Computed values

Formula, Space group, Case, Functional, Remark, E_vac − E_VBM [eV]
Ga2 Mg2 S2 Se3, -, nanosheet, DFT (r2SCAN), -, 5.1
nickel dioxide (NiO₂), -, "F_O in a sheet, 1/24 substitution", hybrid DFT (HSE06), doubtful, 8.6
SbTeBr, P3m1, "sheet, 1 layer", DFT (LDA), doubtful, 6.2
avogadrite (potassium fluoroborate), -, "(1 0 0) surface plane, 13.0 Å thick layer", hybrid DFT (HSE06), -, 9.7